Rh6TiHf in P4/mmm, no. 123, neutral point defect Ti_Hf, 32-atom cell by vdW-DF-cx -> density of states within about 0.4 eV of the Fermi energy 0.928 states/eV per atom
D019 SnTi3 in P6_3/mmc, no. 194, point defect Ag_Sn, 16.7% Ag by DFT-PBEsol (remark: doubtful: the average over energy may be far from the value at the Fermi level itself, and can even change the other way) -> density of states within about 0.4 eV of the Fermi energy 1.199 states/eV per atom
Ba2MgAu3Ge4 in P-4m2 by DFT-HSE06 -> density of states within about 0.4 eV of the Fermi energy 0.311 states/eV per atom
ZrHf3O in P1, no. 1 by MS0 -> density of states within about 0.4 eV of the Fermi energy 0.593 states/eV per atom